First-principles data

CaMg2AsSb (P3m1), (11-20) surface, 9.0 Å film / HSE06 / nearest-neighbor distance averaged over all atoms 2.741 Å / extent of the slab's atomic coordinates along the surface normal 7.384 Å / separation of the closest pair of atoms 2.613 Å
ScAuAg, (100) film, about 9 Å thick, with Pd for the outermost Ag / PBEsol / nearest-neighbor distance averaged over all atoms 2.749 Å / vertical height h between the lowest and highest atoms 6.956 Å / first-neighbor distance from a substitutional site to the film's host atoms 2.688 Å
ordered Ga0.8Al0.2P(11-20) slab (R3m), film 3.8 angstroms in thickness / r²SCAN / nearest-neighbor distance averaged over all atoms 2.278 Å / extent of the slab's atomic coordinates along the surface normal 2.310 Å / separation of the closest pair of atoms 2.275 Å
MgCd3ZnTe5 (R3m), (11-20) surface, 9.0 Å film / r²SCAN / nearest-neighbor distance averaged over all atoms 2.727 Å / extent of the slab's atomic coordinates along the surface normal 7.488 Å / separation of the closest pair of atoms 2.593 Å
CoSrTeO5(1 1 0) slab (C2/c), film 10.4 angstroms in thickness / HSE06 / nearest-neighbor distance averaged over all atoms 1.974 Å / extent of the slab's atomic coordinates along the surface normal 8.683 Å / separation of the closest pair of atoms 1.831 Å
Ir2HfSc, (100)-oriented slab, ~9 Å thick ({110} of the parent cubic lattice), outermost Ir replaced by Cu / PBEsol / nearest-neighbor distance averaged over all atoms 2.673 Å / vertical height h between the lowest and highest atoms 6.754 Å / first-neighbor distance from a substitutional site to the film's host atoms 2.631 Å
Ge3Si6C(11-20) slab (R3m), film 7.5 angstroms in thickness / PBEsol / nearest-neighbor distance averaged over all atoms 2.212 Å / extent of the slab's atomic coordinates along the surface normal 6.831 Å / separation of the closest pair of atoms 1.807 Å
Ag2TeS3 (Cc), (010) surface, 5.7 Å film / HSE06 / nearest-neighbor distance averaged over all atoms 2.410 Å / extent of the slab's atomic coordinates along the surface normal 4.801 Å / separation of the closest pair of atoms 2.347 Å